Computed values

Crystal & Space group & Case & Theory & Lowest optical phonon at the zone centre (negative if imaginary) [cm⁻¹] \\
\hline
Sc2C & P-3m1 & +1% biaxial strain in the (0001) plane, other dimensions held & HSE & 200.9 \\